[DFT-r2SCAN] amorphous InGaZnO_x (In/Ga/Zn molar ratio 5/1/6), O atom (of a hydroxyl; neighbours Zn at 2.05 Å (which has 4 O), In at 2.10 Å (6 O), In at 2.54 Å (6 O); H at 0.971 Å; 0.97 Å from the defect) at interstitial H (charge +1; as a hydroxyl; nearest metals Zn at 2.2 Å, Zn at 2.5 Å, In at 2.6 Å, In at 2.7 Å and Ga at 2.9 Å) (remark: such values missed their lab check; a learned potential made the glass): nuclear quadrupole coupling constant C_Q of ¹⁷O = -6.24 MHz, quadrupole asymmetry parameter η = 0.31
[r2SCAN+rVV10] a-Si:H (10% H, H₁₂Si₁₀₈ cell), one Ne atom (remark: not checked against measurements; a learned potential made the glass; in some cells the top is approximate, as no saddle converged): activation energy for permeation, from the gas phase to the top of the easiest path through the glass (median of 5 cells) = 2.09 eV, activation energy for permeation with ZPE correction (peak of the most favourable route through the glass, measured from the free gas, median across 5 cells) = 2.13 eV, overall diffusion barrier along the optimal minimum-energy path (MEP) through the glass, referenced to the lowest-energy site (5-cell median) = 1.93 eV, migration energy Em including zero-point energy (highest point of the easiest path across the glass, relative to the most stable site, 5-cell median) = 1.96 eV
[DD-PBE0] a-Ga-Zn-O (Ga:Zn = 5:1) containing an F_i defect, site where it relaxes to a fluoride ion in charge state -1, F coordinated to two Ga atoms at 1.96 and 2.06 Å, EF at the CBM, relative to ½F₂ (remark: a learned potential made the glass; not checked against measurements; one site in one model): formation energy in charge state -1 = -4.50 eV
[LAK on r2SCAN geometries] amorphous In-Ga-O with In:Ga = 3:1, O atom (bonded to 3 In; 3.03 Å from the defect) at an O vacancy holding one H (charge +1; as H on metal; the missing O was bonded to 1 In and 2 Ga; nearest metals Ga at 1.8 Å, Ga at 2.2 Å, In at 2.3 Å, In at 3.2 Å and Ga at 3.2 Å) (remark: such values missed their lab check; a learned potential made the glass): nuclear quadrupole coupling constant C_Q of ¹⁷O = 5.29 MHz
[DFT-r2SCAN] diamond cubic Si (space group Fd-3m), Te on Si's site next to interstitial Cl, charge +1, C1 but nearly Cs symmetry, atom: the defect's Cl, with 1 Si and 1 Te as neighbours (remark: may depend on the cell's size and k-points): highest local vibrational mode (LVM) frequency with only this atom allowed to move = 412 1/cm, Einstein-oscillator wavenumber ν̃_E for one atom vibrating along its second-stiffest axis in an otherwise rigid lattice = 143 1/cm, lowest vibrational wavenumber from the single-atom partial Hessian (all other atoms frozen) = 56 1/cm
[PBE0-D3(BJ)] gas-phase reaction BH2(OEt) → BH2(OH) + C2H4 (remark: not checked against measurements): reaction enthalpy at 298 K = 76.2 kJ mol⁻¹, reaction entropy change at 298 K, 1 bar = 147 J/(mol K)
[DFT-PBEsol] germanium (space group #227), (111) biaxial tension, equal in-plane strains, zero out-of-plane normal stress: mean in-plane true stress σ∥ (biaxial ε = 12%) = 10.8 GPa, mean in-plane true stress σ∥ (biaxial ε = 14%) = 11.5 GPa, mean in-plane true stress σ∥ (biaxial ε = 16%) = 11.8 GPa, mean in-plane true stress σ∥ (biaxial ε = 18%) = 12.1 GPa, mean in-plane true stress σ∥ (biaxial ε = 20%) = 12.1 GPa, mean in-plane true stress σ∥ (biaxial ε = 22%) = 12.0 GPa
[ωB97M(2)//PBE0-D3(BJ)] gas-phase reaction P(OtBu)3 + H2O → P(OH)(OtBu)2 + tBuOH (remark: not checked against measurements): reaction enthalpy at 298 K = 0.6 kJ mol⁻¹
[B2GP-PLYP-D3(BJ)//ωB97X-D3(BJ)] reaction CrOCl₄(g) → CrOCl₃(g) + Cl(g) (remark: not checked against measurements; spin-contaminated): BDE at 0 K = 1.28 eV
[DFT-r2SCAN] Mn substituting for Sc at the Σ5 (210)[001] symmetric tilt grain boundary in L12 Al3Sc, one solute atom per 1.12 nm² (remark: not checked against measurements): Rice-Wang ΔW_sep per solute, most favorable free-surface site on either side of the fracture (< 0 embrittling) = -0.21 eV, change in work of separation per unit area (solute at its most stable site on either fracture surface) = -0.03 J/m^2, segregation energy at the free surface for the solute in its preferred site on either fracture surface, zero at a substitutional site in bulk Al₃Sc (negative = segregates) = -0.53 eV
[r2SCAN ΔSCF on r2SCAN+rVV10 geometries] hydroxylated α-Al₂O₃(0001) (15.3 bridging OH/nm²), Cl atom (in Cl3Zr; bonded to Zr; accepting an H bond from O; Cl-Zr 2.46 Å) of the adsorbed product of the step O-H* + ZrCl4 → O-ZrCl3* + HCl, at a coverage of 0.73/nm² (remark: not checked against measurements; the product may have lower forms): ΔBE(Cl 2p3/2) vs. Cl bonded to Zr in ZrCl₄(g) = -3.61 eV, initial-state contribution to the Cl 2p3/2 core-level shift relative to Cl bonded to Zr in gas-phase ZrCl₄ = -2.80 eV, Cl 2p3/2 BE shift due to final-state effects, referenced to Cl bound to Zr in ZrCl₄ vapor = -0.81 eV
[HSE06 at r2SCAN's lattice] baddeleyite-type hafnia, N interstitial next to a Si dopant on a Hf site (Nᵢ–Si_Hf), charge +1, C1 symmetry, local vibrational mode: the 2nd highest of 4, mainly a stretch of O-Si (remark: its lab check passed, but had no case like this): wave number within the harmonic approximation = 982 1/cm